First-principles data

* pristine AlN(10-10), ordered monolayer of the carboxylic acid C7HF5O2 (R-COOH → RCOO* + H*, R = pentafluorophenyl, H* on a surface anion), 2.59 molecules per square nanometre, with 2 in the computational cell: rev-vdW-DF2 (remark: this kind of calculation missed its lab check) monolayer thickness (from the uncoated surface's top atom to the molecules', not counting H) 7.3 Å
* bare rutile SnO2(110), ordered monolayer of the amine C12H27N (R-NH2 → RNH2*, R = dodecyl), 4.66 molecules per nm², 2 per cell: rev-vdW-DF2 (remark: this kind of calculation missed its lab check; sensitive to the slab's thickness; not every molecule is bonded to the surface) monolayer thickness (from the uncoated surface's top atom to the molecules', not counting H) 13.5 Å
* bare (111)-oriented silver surface, ordered monolayer of the phosphonic acid C10H6F17O3P (R-PO(OH)2 → RPO3* + H2, R = 1H,1H,2H,2H-perfluorodecyl), 3.47 molecules per square nanometre, with 1 in the computational cell: rev-vdW-DF2 (remark: this kind of calculation missed its lab check) monolayer thickness (from the uncoated surface's top atom to the molecules', not counting H) 15.6 Å
* bare (111)-oriented nickel surface, ordered monolayer of the carboxylic acid C5H10O2 (R-COOH → RCOO* + ½ H2, R = butyl), 4.81 molecules per square nanometre, with 1 in the computational cell: rev-vdW-DF2 (remark: this kind of calculation missed its lab check) monolayer thickness (from the uncoated surface's top atom to the molecules', not counting H) 7.1 Å